First-principles data

1. aqueous [Cu(C4H4NO2)(H2O)4]⁺ ion, square pyramidal, doublet, ligand bound by 1 amide N; ligand, in any protonation state: succinimidate: B3LYP-D4/C-PCM with no outer waters bond length from Cu to the ligand's amide N 2.018 Å, shortest copper–water bond length 2.003 Å, d_max(Cu–OH2) 2.284 Å